According to PET-OMat-S (machine-learned potential), Ga2Cd [I4/mmm, no. 139] has an atomic volume of 21 Å^3/atom.